First-principles data

LAK on r²SCAN geometries predicts that an O atom (bonded to 1 Ga and 3 Zn; 3.05 Å from the defect) at an O vacancy (charge 0; the missing O was bonded to 1 Ga and 2 Zn; nearest metals Ga at 1.4 Å, Zn at 1.8 Å, Zn at 1.9 Å, Ga at 2.9 Å and Ga at 3.0 Å) in non-crystalline InGaZnO4 formed by cooling at 3 kelvin per picosecond (remark: such values missed their lab check; a learned potential made the glass) has a quadrupole coupling C_Q of ¹⁷O of 2.12 MHz.